When Cl at an interstitial site in alpha-aluminum fluoride is calculated with DD-RSH-CAM (remark: the guest may have taken a host atom's site), the nearest-neighbour distance d<sub>NN</sub> of Cl (neighbour: F), charge +3 is 1.54 angstrom and the nearest-neighbour distance d<sub>NN</sub> of Cl (neighbour: Al), charge -1 is 2.17 angstrom.